r²SCAN predicts that NaAlP2S6 (Fdd2) has a density of 2.14 g/cm³, an energy above competing phases of -34 meV/atom and a cohesive energy of 3.69 eV/atom.